Simulation summary

1. TaWS3Se (P1), Cl substituting for Se (next to 2 Ta and 1 W), 1 in 4: PET-MAD-S 1.6 (machine-learned potential) (remark: doubtful: it includes the strain energy of another functional's geometry) substitutional energy -0.8 eV
2. RuTlTeO6(11-20) surface (P312), 7.9 Å film: DFT (r2SCAN) work function Φ 6.1 eV
3. double perovskite Ca2AlNbO6(010) surface, 10.8 Å film: DFT (PBEsol) surface energy γ 1.5 J/m²
4. AgBiCr2O8 (I-4), substitutional vanadium impurity at the chromium site (site 1 of 2), 1 in 8: DFT (PBEsol) net spin magnetisation per cell 1 μB, maximum local spin moment 0.165 μB
5. HfTe (P-6m2): DFT (PBEsol) mean density of states in a window of roughly ±0.2 eV centred on EF 0.124 states/eV per atom
6. CdHgZnS3 (Pmm2), neutral zinc-on-sulfur antisite (Zn_S) (next to 1 Cd, 2 Hg and 1 Zn), 24-atom cell: DFT (LDA) calculated largest energy gap near the Fermi level 0.372 eV
7. Li2ReBr6 (P-31m), sheet, 2 layers: HISS (remark: not the ground state) maximum local spin moment 2.369 μB
8. BaCuPS4 (I-4): DFT (PBEsol) (remark: without LO-TO splitting) highest optical phonon frequency at Γ 511 cm⁻¹
9. In4P2AsSb (P-4m2), neutral As-on-P antisite, 32-atom cell: r2SCAN+SOC calculated ε(lowest unoccupied) − ε(highest occupied) 0.077 eV
10. W2TiMoSe8 (Pmm2), neutral Se vacancy (next to 2 Ti and 1 W), 24-atom cell: GFN1-xTB (tight binding) (remark: doubtful: it relaxed to a cell whose proportions differ from the given one's by over 8%) mean density of states in a window of roughly ±0.4 eV centred on EF 0.449 states/eV per atom
11. SrLaCu2As2(11-20) surface (P-3m1), 6.2 Å film: DFT (r2SCAN) work function Φ 3.1 eV
12. Ti2Co3Al (Cmmm): N12 net magnetization 0.3 μB per atom
13. CsCeS2 (R-3m), Se substituting for S, 1 in 14: hybrid DFT (HSE06) calculated ε(lowest unoccupied) − ε(highest occupied) 2.406 eV, net spin magnetisation per cell 7 μB, maximum local spin moment 0.983 μB
14. HfTi2C(100) surface (Cmmm), 11.4 Å film: r2SCAN+SOC mean density of states in a window of roughly ±0.2 eV centred on EF 0.938 states/eV per atom
15. Zr2TiN2 (C2/m): DFT (r2SCAN) mean density of states in a window of roughly ±0.2 eV centred on EF 0.390 states/eV per atom
16. SrIrCoO6 (P312), (11-20) surface, 7.6 Å film: DFT (PBEsol) (remark: doubtful) conduction band minimum below the vacuum level 5.7 eV
17. HfZrRuCo (F-43m): DFT (r2SCAN) mean density of states in a window of roughly ±0.2 eV centred on EF 0.407 states/eV per atom, mean Fermi velocity ⟨vF⟩ 4.509 10⁵ m/s, spin polarization P close to the Fermi level 56.02 %, maximum local spin moment 1.453 μB
18. Y3NbRu4 (P4/mmm), neutral yttrium vacancy defect (v_Y) (14-fold site), 32-atom cell: BEEF-vdW mean density of states in a window of roughly ±0.4 eV centred on EF 0.721 states/eV per atom
19. BaSc4Al5(101) surface (P4/mmm), 13.6 Å film: hybrid DFT (HSE06) mean density of states in a window of roughly ±0.2 eV centred on EF 0.455 states/eV per atom
20. Ba4SeTe3 (Pmmm): r2SCANh calculated largest energy gap near the Fermi level 2.466 eV, calculated ε(lowest unoccupied) − ε(highest occupied) 2.466 eV
21. Au6GeBi2 (P-3), substitutional magnesium impurity at the bismuth site (Mg_Bi), 1 in 6: DFT (PBEsol) a-axis length 5.793 Å, lattice parameter c 6.205 Å, ⟨dNN⟩ (dopant site, 18-fold coordination) 3.452 Å, relative variation of the volume per atom -0.709 %
22. Co3NiB4 (Pm): DFT (PBEsol) mean atomic volume 8 Å3/atom
23. Y2Ni2Cu3(100) surface (C2/m), 8.8 Å film: hybrid DFT (HSE06) calculated VBM–CBM gap 0.0 eV
24. La2Pd2Pb (P4/mbm), substitutional platinum impurity at the palladium site (Pt_Pd), 1 in 12: DFT (PBEsol) substitutional energy -0.5 eV